compound, case, theory, remark, shift of the onset of the O K-edge absorption (relative to the same atom without the defect) [eV], shift of the centroid of the O K-edge absorption (relative to the same atom without the defect) [eV]
melt-quenched amorphous InGaZnO4 (quench rate 3 K/ps), "O atom (neighbours Zn at 1.84 Å (which has 4 O), Ga at 1.88 Å (5 O), In at 2.14 Å (6 O); 2.32 Å from the defect) at an O vacancy (charge 0; the missing O was bonded to 1 In, 1 Ga and 2 Zn; nearest metals Ga at 1.6 Å, Zn at 1.9 Å, Zn at 2.5 Å, In at 2.5 Å and Ga at 3.5 Å)", r²SCAN with a full core hole, such values missed their lab check; a learned potential made the glass, -0.67, -0.39
amorphous form of Ga2O3, "O atom (neighbours Ga at 1.87 Å (which has 5 O), Ga at 1.89 Å (5 O), Ga at 1.89 Å (4 O); 2.71 Å from the defect) at an O vacancy (charge +2; the missing O was bonded to 3 Ga; nearest metals Ga at 1.9 Å, Ga at 2.1 Å, Ga at 2.3 Å, Ga at 3.0 Å and Ga at 3.1 Å)", LAK with a full core hole on r²SCAN geometries, such values missed their lab check; a learned potential made the glass; includes a lasting rearrangement of the glass, -0.32, 0.13
amorphous 4:1:1 indium-gallium-zinc oxide, "O atom (neighbours Ga at 1.90 Å (which has 6 O), Zn at 1.96 Å (5 O), In at 2.02 Å (5 O); 3.18 Å from the defect) at an O vacancy (charge +2; the missing O was bonded to 3 In and 1 Zn; nearest metals In at 2.4 Å, In at 2.6 Å, Zn at 2.6 Å, In at 2.7 Å and In at 3.3 Å)", LAK with a full core hole on r²SCAN geometries, such values missed their lab check; a learned potential made the glass, -0.65, 0.73
amorphous In-Ga-Zn oxide (In:Ga:Zn = 5:1:3), "O atom (neighbours Ga at 1.85 Å (which has 4 O), In at 2.06 Å (4 O), In at 2.14 Å (5 O); 2.52 Å from the defect) at an O vacancy (charge 0; the missing O was bonded to 4 In; nearest metals In at 1.8 Å, In at 2.2 Å, In at 2.3 Å, In at 2.5 Å and In at 3.7 Å)", r²SCAN with a full core hole, such values missed their lab check; a learned potential made the glass, -0.31, -0.28
amorphous form of In2O3, "O atom (of a hydroxyl; neighbours In at 2.18 Å (which has 5 O), In at 2.19 Å (5 O), In at 2.29 Å (7 O); H at 1.001 Å; 1.0 Å from the defect) at interstitial H (charge +1; as a hydroxyl; nearest metals In at 2.5 Å, In at 2.5 Å, In at 2.7 Å, In at 2.8 Å and In at 2.9 Å)", LAK with a full core hole on r²SCAN geometries, such values missed their lab check; a learned potential made the glass, 2.30, 1.24
amorphous In-Ga-Zn oxide (In:Ga:Zn = 2:1:1), "O atom (neighbours Zn at 2.00 Å (which has 3 O), In at 2.06 Å (5 O), In at 2.11 Å (5 O); 2.92 Å from the defect) at an O vacancy (charge 0; the missing O was bonded to 3 In and 1 Zn; nearest metals Zn at 1.8 Å, In at 1.9 Å, In at 2.1 Å, In at 2.2 Å and In at 3.6 Å)", r²SCAN with half a core hole, such values missed their lab check; a learned potential made the glass; includes a lasting rearrangement of the glass, -1.35, -0.18
amorphous In-Ga-Zn oxide (In:Ga:Zn = 1:1:4), "O atom (of a hydroxyl; neighbours Ga at 1.99 Å (which has 5 O), Zn at 2.01 Å (4 O), Zn at 2.18 Å (5 O); H at 0.979 Å; 0.98 Å from the defect) at interstitial H (charge +1; as a hydroxyl; nearest metals Zn at 2.4 Å, Ga at 2.5 Å, Zn at 2.7 Å, Zn at 2.7 Å and Zn at 2.7 Å)", r²SCAN with a full core hole, such values missed their lab check; a learned potential made the glass; includes a lasting rearrangement of the glass, 1.56, 1.12
amorphous 1:1:2 indium-gallium-zinc oxide, "O atom (neighbours Ga at 1.82 Å (which has 4 O), In at 2.09 Å (5 O), In at 2.13 Å (5 O); 2.74 Å from the defect) at an O vacancy (charge +2; the missing O was bonded to 1 In and 2 Ga; nearest metals In at 2.2 Å, Ga at 3.0 Å, Ga at 3.0 Å, Zn at 3.1 Å and Ga at 3.4 Å)", LAK with a full core hole on r²SCAN geometries, such values missed their lab check; a learned potential made the glass, -0.77, -0.11
amorphous In-Ga-Zn oxide (In:Ga:Zn = 4:2:3), "O atom (neighbours Ga at 1.79 Å (which has 4 O), Zn at 2.03 Å (4 O), In at 2.06 Å (5 O); 2.32 Å from the defect) at an O vacancy (charge +2; the missing O was bonded to 2 In, 1 Ga and 1 Zn; nearest metals Ga at 2.1 Å, In at 2.4 Å, In at 2.5 Å, Zn at 2.7 Å and In at 3.0 Å)", LAK with a full core hole on r²SCAN geometries, such values missed their lab check; a learned potential made the glass, 0.47, -0.24
amorphous In-Ga-Zn oxide (In:Ga:Zn = 1:3:6), "O atom (neighbours Ga at 1.86 Å (which has 4 O), Zn at 1.92 Å (3 O), Zn at 2.13 Å (4 O), In at 2.29 Å (6 O); 2.5 Å from the defect) at an O vacancy (charge +2; the missing O was bonded to 1 Ga and 3 Zn; nearest metals Zn at 2.2 Å, Ga at 2.5 Å, Zn at 2.6 Å, Zn at 2.7 Å and Zn at 3.4 Å)", LAK with a full core hole on r²SCAN geometries, such values missed their lab check; a learned potential made the glass, 0.11, 0.17
amorphous In-Zn oxide (In:Zn = 1:3), "O atom (neighbours Zn at 2.02 Å (which has 4 O), Zn at 2.04 Å (4 O), In at 2.13 Å (5 O), In at 2.57 Å (6 O), In at 2.62 Å (5 O); 1.77 Å from the defect) at an O vacancy (charge +2; the missing O was bonded to 3 In and 1 Zn; nearest metals In at 2.0 Å, In at 2.2 Å, In at 2.6 Å, Zn at 2.8 Å and Zn at 2.9 Å)", r²SCAN with half a core hole, such values missed their lab check; a learned potential made the glass; includes a lasting rearrangement of the glass, -0.81, -0.31
amorphous 5:1:6 indium-gallium-zinc oxide, "O atom (neighbours Ga at 1.86 Å (which has 4 O), Zn at 1.96 Å (4 O), In at 2.15 Å (5 O), Zn at 2.29 Å (4 O); 2.83 Å from the defect) at an O vacancy (charge +2; the missing O was bonded to 1 In, 1 Ga and 2 Zn; nearest metals In at 2.2 Å, Zn at 2.6 Å, Zn at 2.8 Å, Ga at 2.9 Å and Zn at 3.0 Å)", LAK with a full core hole on r²SCAN geometries, such values missed their lab check; a learned potential made the glass; the structure isn't a minimum in HSE06, -0.83, 0.03